Calculated properties

At the r²SCAN shifted to the HSE06 gap level, MoInSbO6 (space group P4_2nm, No. 102) shows a theoretical E_onset − Eg of 0.13 eV, a photon energy at which the direct absorption coefficient reaches 10 μm⁻¹ of 2.08 eV, an α_dir(589 nm) of 16 per μm and an ideal solar conversion efficiency of a 0.5 micron thick PV cell without phonon-assisted absorption of 17.0 %.
According to r²SCAN+rVV10 shifted to the HSE06 gap, K3Bi2ScS6 (space group C2/m) has a theoretical E_onset − Eg of 0.51 eV, a photon energy at which the direct absorption coefficient reaches 10 μm⁻¹ of 3.18 eV, an α_dir(589 nm) of 0.00 per μm and an ideal solar conversion efficiency of a 0.5 micron thick PV cell without phonon-assisted absorption of 2.8 %.